Computed values

According to r²SCAN, Sc5Al3N8 (space group P-6m2) has a theoretical density of 3.555 g cm⁻³, an average nearest-neighbor distance of 2.077 Å, an a-axis length of 3.598 Å, a c lattice constant of 17.41 Å and a mean bond length between the Sc site and its 4 nearest neighbours of 2.092 Å. At the GGA-PBEsol level, Co2NiSi6 (space group Cmmm) shows a theoretical density of 5.056 g cm⁻³, an average nearest-neighbor distance of 2.298 Å, an a-axis length of 5.327 Å, a unit-cell edge length b of 16.00 Å and a c lattice constant of 5.318 Å. At the GGA-PBE level, SiSn (space group P63mc) shows a theoretical density of 4.368 g cm⁻³, an average nearest-neighbor distance of 2.623 Å, an a-axis length of 4.276 Å, a c lattice constant of 7.048 Å and a shortest interatomic distance involving Sn of 2.623 Å. At the GGA-PBEsol level, Zn2SnHfO6 (space group R3) shows a theoretical density of 7.646 g cm⁻³, an average nearest-neighbor distance of 2.000 Å, an a-axis length of 5.273 Å, a c lattice constant of 14.18 Å and a mean bond length between the Hf site and its 6 nearest neighbours of 2.078 Å.